r2SCAN meta-GGA gives Bi₄Rh(100) (Im-3m) (remark: perhaps lowered by a distortion) a specific surface energy of 0.10 J m-2.
r2SCAN meta-GGA gives Pd₂Ru₂Zr₂Hf (I4/mmm) a net magnetic moment μ of 0.00 Bohr magnetons per atom.
r2SCAN meta-GGA gives AlCoFe₄(001) (P4/mmm) a specific surface energy of 2.04 J m-2.
r2SCAN+rVV10 gives Al3AsS3 (Pc) a formation energy of -1.04 eV per atom.